First-principles data

Formula; Symmetry; Case; Theory; Remark; Isotropic ⁹Be HFCC a_iso [MHz]; Axial component b of the beryllium-9 hyperfine tensor (A∥ = A_iso + 2b) [MHz]; Quadrupole interaction constant eQV_zz/h for ⁹Be [MHz]; Atomic spin population (Voronoi partitioning) [electrons]
4H-SiC; P63mc; Be on Si's site next to Mg on Si's site, 4H polytype, charge -1, spin 1/2, on the hexagonal site of Si and the hexagonal site of Si, about C1 symmetry, nucleus: Be with 3 C at 1.78 to 1.82 Å, part of the defect, 3.61 Å from the atom with the most spin; DD-PBE0 on HSE06 geometries; may be spin-contaminated; 0.00; 0.52; 1.38; -0.015
C; Fd-3m; Be on C's site next to a vacancy of C, charge +1, spin 1/2, about Cs symmetry, nucleus: Be with 6 C at 1.95 to 2.07 Å, part of the defect, 2.03 Å from the atom with the most spin; r2SCAN on HSE06 geometries; may not be the lowest state of this charge; 5.49; -2.92; 1.14; 0.114
h-BN; P6₃/mmc; Al replacing B adjacent to Be replacing B (Al_{B}–Be_{B}), at the measured lattice, charge 0, spin 1/2, about C1 symmetry, nucleus: Be with 3 N at 1.54 to 1.59 Å, part of the defect, 1.59 Å from the atom with the most spin; DD-PBE0 on HSE06 geometries; -; 5.08; -1.72; 2.32; 0.006
β-Ga₂O₃; C2/m; Be replacing Ga adjacent to In replacing Ga (Be_{Ga}–In_{Ga}), charge +1, spin 1, on the Ga site with 4 O at a mean 1.84 Å and the Ga site with 6 O at a mean 2.00 Å, about C1 symmetry, nucleus: Be with 4 O at 1.60 to 1.76 Å, part of the defect, 1.76 Å from the atom with the most spin; PBEsol on HSE06 geometries; -; 2.39; 0.41; -0.71; -0.011